Simulation summary

| Compound | Symmetry | Method | Result |
|---|---|---|---|
| Li3Pd2Sn | Fddd, #70 | DFT-r2SCAN | reflectance at 450 nm 45 %; reflectance at 550 nm 58 %; reflectance at 633 nm 63 %; reflectance at 650 nm 62 % |
| La5IrAu2 | Pbam | DFT-r2SCAN | unscreened intraband plasma energy 2.27 eV; lowest principal unscreened plasma frequency 2.00 eV; ħω of the lowest plasmon 11.37 eV; localised surface plasmon Q factor (−ε1/ε2) for 633 nm light 0.54; solar absorptance at zero transmittance 38 %; luminous transmittance of a 10 nm thick film 35 % |